Br$_{2}$CdI$_{4}$InRb (C2) (biaxially strained by +0.75% in the (001) plane) was studied in HSE, where its first-shell I bond distance (max.) equals 3.013 angstrom and its relative change in the (001) interplanar spacing equals -0.928 %.